Computed values

[r2SCAN+rVV10] vitreous MgAl2O4, one N2 molecule, at one cell's lowest site, centred 2.23 Å from the nearest atom of the undisturbed glass, closest contact N to O 2.39 Å, at rest (remark: a learned potential made the glass; bonds of the glass change): q_Bader(molecule) = -0.21 e, molecular bond length = 1.117 Å, largest single-atom displacement of the glass network = 0.62 Å, host strain energy = 0.68 eV
[r2SCAN+rVV10] vitreous Ga2O3, one N2 molecule, at one cell's lowest site, centred 2.12 Å from the nearest atom of the undisturbed glass, closest contact N to O 2.47 Å, at rest (remark: a learned potential made the glass): q_Bader(molecule) = -0.08 e, molecular bond length = 1.112 Å, largest single-atom displacement of the glass network = 0.53 Å, host strain energy = 0.51 eV
[r2SCAN+rVV10] vitreous CaMgSi2O6, one triplet O2 molecule, at one cell's lowest site, centred 1.71 Å from the nearest atom of the undisturbed glass, closest contact O to Ca 2.46 Å, at rest (remark: a learned potential made the glass; bonds of the glass change; the search can miss sites where the gas takes an electron or reacts): q_Bader(molecule) = -0.20 e, proportion of the isolated molecule's spin that remains localised on it = 0.91, molecular bond length = 1.245 Å, largest single-atom displacement of the glass network = 2.09 Å, host strain energy = 0.40 eV, residual deformation energy of the host after guest removal = 0.05 eV
[r2SCAN+rVV10] vitreous GeS2, one CO molecule, at one cell's bottleneck, centred 2.46 Å from the nearest atom of the undisturbed glass, closest contact O to S 3.00 Å, at the transition state (remark: a learned potential made the glass): q_Bader(molecule) = -0.04 e, molecular bond length = 1.136 Å, largest single-atom displacement of the glass network = 0.77 Å, host strain energy = 0.33 eV
[r2SCAN+rVV10] amorphous SiO2 (low density), one NO molecule, at one cell's bottleneck, centred 3.44 Å from the nearest atom of the undisturbed glass, closest contact O to O 3.07 Å, at the transition state (remark: the glass is a bond-switching model; the search can miss sites where the gas takes an electron or reacts; what the saddle joins is unconfirmed; the top is approximate, as no saddle converged): q_Bader(molecule) = 0.00 e, proportion of the isolated molecule's spin that remains localised on it = 0.99, molecular bond length = 1.166 Å, largest single-atom displacement of the glass network = 0.04 Å, host strain energy = 0.00 eV
[r2SCAN+rVV10] vitreous LaAlO3, one N2 molecule, at one cell's bottleneck, in a ring of 2 Al, 2 La and 4 O atoms, centred 1.66 Å from the nearest atom of the undisturbed glass, closest contact N to O 2.46 Å, at the transition state (remark: a learned potential made the glass; bonds of the glass change; a lower path may be missing): q_Bader(molecule) = -0.19 e, molecular bond length = 1.121 Å, largest single-atom displacement of the glass network = 0.99 Å, host strain energy = 1.98 eV
[r2SCAN+rVV10] amorphous As2Se3, one N2 molecule, at one cell's bottleneck, centred 2.19 Å from the nearest atom of the undisturbed glass, closest contact N to As 2.99 Å, at the transition state (remark: a learned potential made the glass; what the saddle joins is unconfirmed; the barrier is only a lower bound for its path): q_Bader(molecule) = -0.09 e, molecular bond length = 1.115 Å, largest single-atom displacement of the glass network = 1.55 Å, host strain energy = 0.86 eV